Simulation summary

With GLLB-SC, we obtain for TiSiC2 [P3m1] a CBM effective mass of 0.82 m0.
With DFT (PBE), we obtain for Na2HgI4 [I-4] (-1% biaxial strain in the (001) plane) a CBM effective mass of 0.69 m0.
Calculations on TaSb2VO10 [#38] with DFT (PBEsol) (remark: doubtful: the differences between the cells may be largely numerical noise or rounding) yield a CBM effective mass of 0.49 m0.
With GFN1-xTB (tight binding), we obtain for ordered WS0.5Se1.5 [#156] a CBM effective mass of 0.61 m0.
With r2SCAN meta-GGA, we obtain for CaAl2SnO6 [#155] (external pressure of 5 GPa) a CBM effective mass of 0.36 m0.
Calculations on H4ScNF4 [#140] with DFT-LDA yield a CBM effective mass of 0.59 m0.
Calculations on Ba2Nb2O7 [#36] (with the lattice vectors of Sr2Nb2O7) with DFT (PBEsol) yield a CBM effective mass of 0.75 m0.
With rSCAN, we obtain for HfGeO4 [#47] a CBM effective mass of 0.27 m0.
With GFN1-xTB (tight binding), we obtain for SnSi4Ge5 [I-4m2] (remark: doubtful: the gap is so narrow that the bands may be inverted) a CBM effective mass of 0.24 m0.
With PBE+D3(BJ), we obtain for ordered WSe1.25Te0.75 [#156] (-0.5% axial strain in the [1-100] direction) (remark: doubtful) a CBM effective mass of 0.45 m0.
Calculations on ordered Sn0.25Si0.75C [#38] (-0.8% axial strain in the [100] direction) with r2SCAN meta-GGA yield a CBM effective mass of 0.29 m0.
With DFT (PBEsol), we obtain for ordered Mg1.5Zn0.5SnO4 [#166] (+0.8% axial strain in the [0001] direction) a CBM effective mass of 0.24 m0.
Calculations on Ca2InTaO6 [#87] with LAK yield a CBM effective mass of 0.44 m0.
Calculations on LaYAl2O6 [#121] (biaxial ε∥ = -2%, (001) plane) with optB86b-vdW yield a CBM effective mass of 0.66 m0.
With DFT (PBE), we obtain for Mg2Zn2SeTe3 [Fmm2] a CBM effective mass of 0.13 m0.
With optB88-vdW, we obtain for a sheet of PbCl2 a CBM effective mass of 0.45 m0.
With DFT-LDA, we obtain for KLaZr2O6 [#123] a CBM effective mass of 0.55 m0.
With PBE+U, we obtain for LiCoOSe [#160] a CBM effective mass of 2.25 m0.
With mBJ, we obtain for Mg3CdGe2Si2N8 [P1] (on the lattice of Mg3ZnGe2Si2N8) a CBM effective mass of 0.36 m0.
Calculations on α-cristobalite SiO2 [P41212] with PBE+D3(BJ)-ATM yield a CBM effective mass of 0.52 m0. Experimentally, SiO2 (amorphous) has an electron mass of 0.5 m_e (film, tunnelling effective mass, thermally grown thin oxide, Fowler-Nordheim tunnelling).
With r2SCAN+rVV10, we obtain for cubic PbHfO3 [Pm-3m] a CBM effective mass of 0.28 m0.
With DFT-LDA, we obtain for Sn2BiTaO6 [#148] a CBM effective mass of 1.09 m0.
Calculations on HfSnSSe3 [#156] (biaxially strained by +2% in the (0001) plane, cell otherwise fixed) with DFT-LDA yield a CBM effective mass of 0.42 m0.
With DFT (PBE), we obtain for In3Ga4P7 [#160] a CBM effective mass of 0.10 m0.
With DFT (PBEsol), we obtain for MgTa2O6 [P42/mnm] (at 4 GPa) a CBM effective mass of 1.23 m0.
Calculations on ordered BaHf0.5Zr0.5O3 [#225] with DFT (PBE) yield a CBM effective mass of 0.46 m0.
With optB88-vdW, we obtain for AlB2N3 [Cmc21] (at 8 GPa) a CBM effective mass of 0.90 m0.
With DFT-LDA, we obtain for SnCSi2O8 [#5] (external pressure of 6 GPa) a CBM effective mass of 0.58 m0.
Calculations on a free-standing 2D crystal of GeSb2S2Te2 (+0.8% equibiaxial in-plane strain) with r2SCAN meta-GGA yield a CBM effective mass of 0.13 m0.
Calculations on AlB5N6 [P-62m] (-4.5% uniaxial strain along [1-100], other dimensions held) with PBE+D3(BJ) yield a CBM effective mass of 0.69 m0.
With DFT (PBE), we obtain for NaLaZr2O6 [#25] (external pressure of 3 GPa) a CBM effective mass of 0.88 m0.
Calculations on Sc2Ge2Te5 [#164] with DFT-LDA yield a CBM effective mass of 0.45 m0.